DFT results

[PBE+D3(BJ)] BaSi₂ (barium silicide) in P6/mmm, hexagonal, (11-20) face, 16.4 Å film: vacuum work function = 3.12 eV